Computed values

the aqueous cleavage of the Hf-O bond of Hf(OH)3-OHf(OH)3 (a cluster model of HfO2) by H3PO4, 2 further explicit waters, etchant at 1 mol/L, a path on which the metal first binds the new group by ωB97M-V/SMD//B3LYP-D4 (remark: this method missed its lab check; includes the metal's uptake of water; the metal may hold too few waters; forms with a further bridge, which can be much lower, were left out) => Gibbs energy of the fourth intermediate relative to the separated reactants (with the bond whole and a new group other than water on the metal, 25 °C) -158.6 kJ/mol, Gibbs energy of the fifth transition state relative to the separated reactants (Hf-O breaks, 25 °C) -106.7 kJ/mol, Gibbs energy of the product complex relative to the separated reactants (25 °C) -110.8 kJ/mol
VN in P-6m2, No. 187, Cr diffusion by exchange with a vacancy, V-site substitutional–vacancy pair, vacancy also on the V site by PBEsol on r2SCAN geometries (remark: the same calculation in r2SCAN missed its lab check) => activation energy of diffusion at a fixed vacancy concentration 2.86 eV
amorphous Si3N4 functionalized with NH2 (4.3/nm²) and NH (4.3/nm²), etch step (*N)SiF3 + HCl(g) → *NH + SiClF3(g) (HCl breaking the last Si-N back bond; once the site has reacted with 2 HF), reaction site: Si, initial bonds to F: 1.57, 1.58 and 1.59 Å, to N: 1.68 Å, bond broken: 1.68 Å, cell area: 1.16 nm² by r2SCAN+rVV10 (remark: its edge-sharing tetrahedra may be unusually reactive; one patch of a glass that a learned potential made; one site of one small amorphous model; the reference surface relaxed to a lower form; the surface is metastable, as it has a lower form) => length of the new N-H bond in the product 1.02 Å
the reaction 5 TiCl4(g) + 16 Si2Cl6(g) → Ti5Si3(s) + 29 SiCl4(g) by rev-vdW-DF2 (remark: this method missed its lab check, putting depositions too far uphill) => electronic reaction energy 1.59 eV, reaction free energy with each gas at 1 bar (200 °C) -2.16 eV, reaction free energy with each gas at 1 bar (300 °C) -2.82 eV, reaction free energy with each gas at 1 bar (400 °C) -3.44 eV
corundum (Al2O3), complex of a Si dopant on an Al site and a N dopant on an O site, charge +1, spin 1/2, about C1 symmetry, nucleus: O with 1 Si at 1.86 Å and 3 Al at 1.89 to 2.01 Å, 2.56 Å from the atom with the most spin by HSE06 => principal ¹⁷O hyperfine value (smallest in size) -2.19 MHz, principal ¹⁷O hyperfine value (middle in size) -2.22 MHz, principal ¹⁷O hyperfine value (largest in size) -19.6 MHz, core-polarization part of the isotropic ¹⁷O hyperfine coupling 4.42 MHz
the reaction SiH2Cl2* → SiHCl2* + H* on Si-terminated IrSi(011) (axes b < a < c) precovered with 4.4 PF3 per nm², 1.57 nm² cell by rev-vdW-DF2 => Si-H distance in the transition state (breaking bond) 1.63 Å, magnitude of the transition state's imaginary frequency (rigid slab) 80 cm-1, net Bader charge on the adsorbate in the transition state 0.07 e, zero-point correction to the forward barrier -0.02 eV
gaseous Ni(CH2CHCH2)Br by r2SCAN-D4//ωB97X-D3(BJ) => energy of the triplet relative to the singlet 54.8 kJ/mol
bare monoclinic ZrO2(001), etch step CF4(g) → CF3 (on 1 O and 1 Zr) + F (on 2 Zr) (CF4 breaking its C-F bond), 1.07 nm² cell by RPBE//r2SCAN+rVV10 (remark: not checked against measurements; the surface is metastable, as it has a lower form) => adsorption energy before reaction (negative if bound) 0.28 eV, reaction energy (from the separated reactants to the product) -1.79 eV